DFT-PBEsol run on ordered In0.5Al0.5Au (#123) finished: N(E) within ~0.2 eV of EF = 0.355 states/eV per atom, Fermi-surface average of vF = 10.87 10⁵ m/s, Drude ħω_p (rms average over x, y and z) = 8.982 eV, ωp (basal plane) = 8.630 eV, free-carrier plasma energy in the c direction = 9.647 eV, direction-averaged resistivity scaling figure of merit (ρ0λ) = 7.771 10⁻¹⁶ Ω m²
DFT-r2SCAN run on D022 TiAl3 finished: N(E) within ~0.2 eV of EF = 0.406 states/eV per atom, Fermi-surface average of vF = 5.007 10⁵ m/s